Simulation summary

crystal & space group & case & theory & remark & result \\
\hline
Ge5 Se8 Sn3 & Cm & Cm order with 75% unlike pairs & HSE06 & - & calculated electronic band gap 1.28 eV \\
Ba1 S4 Se2 Ta2 & Cm & - & PBEsol & doubtful & electron effective mass m* 1.06 m0 \\
C$_{8}$H$_{7}$BrO$_{2}$ & P$\bar{1}$ & - & PET-OMat-S+D3(BJ) (machine-learned potential) & - & softest optical mode frequency at q = 0 (negative if unstable) 41.41 cm^-1 \\
C10H10O2S2 & C2/c & +1.5% biaxial strain in the (010) plane, other dimensions held & HSE06+D3 & - & calculated electronic band gap 4.72 eV \\
Ag1 Cu1 Sn1 Y1 & F$\bar{4}$3m & - & PBEsol & - & Poisson's ratio ν$_{H}$ in the Hill approximation 0.374; polycrystalline longitudinal elastic wave velocity v$_{l}$ 3.922 km/s; polycrystalline transverse sound velocity 1.762 km/s; Θ$_{D}$ (elastic) 221.3 K \\
Ba1 Ge7 P12 & R$\bar{3}$ & +2% biaxial strain in the (0001) plane, other dimensions held & MACE-MPA-0 (machine-learned potential) & - & strain energy 6.123 meV atom⁻¹; half-trace of the in-plane stress tensor (compression negative) 2.106 GPa \\
Si4 Ta3 Ti2 & P2$_{1}$/c & - & r2SCAN & - & theoretical density 8.891 g cm⁻³; mean distance to the closest neighbouring atom 2.520 Å; a-axis lattice constant 6.732 Å; lattice parameter b 6.754 Å; c 6.538 Å; β (conventional cell) 109.3 deg \\
Co1 Cu1 In1 Sb1 & P2/m & - & mBEEF & - & density of states within about 0.2 eV of the Fermi energy 0.475 states/eV per atom \\
Pt2 Ta3 Ti1 W2 & I4mm & - & EAM (force field) & - & softest optical mode frequency at q = 0 (negative if unstable) 75.11 cm^-1 \\
Pd3 V2 & I4/mmm & -1.5% uniaxial strain along [110] & r2SCAN & - & mean lateral strain ε$_{lat}$ 0.635 % \\
Ca3 Hf1 O8 Sr3 & C2/m & -2% uniaxial strain along [001] & r2SCAN & - & strain energy 3.386 meV atom⁻¹; tension-positive uniaxial stress -3.253 GPa \\
Ge3 O8 Sn1 & C2/m & - & r2SCAN & - & minimum first-shell distance around Ge 1.876 Å; distance from Ge to its farthest first-shell neighbor 1.951 Å \\
Au1 Nb4 & Fmmm & +1.2% uniaxial strain along [001] & r2SCAN & - & a-axis lattice constant 3.418 Å; lattice parameter b 4.392 Å; c 23.71 Å; theoretical density 10.61 g cm⁻³; mean distance to the closest neighbouring atom 2.782 Å; minimum first-shell distance around Au 2.782 Å \\
TaNb2N3 & R32 & - & PBEsol & - & bulk modulus 346 GPa \\
Ga1 Li2 Rh1 & F$\bar{4}$3m & -1.2% biaxial strain in the (001) plane & HSE06 & - & calculated electronic band gap 0.00 eV \\
N2 Nb1 Y1 & P3m1 & P3m1 order with 25% unlike pairs & r2SCAN & - & theoretical density 7.070 g cm⁻³; mean distance to the closest neighbouring atom 2.270 Å \\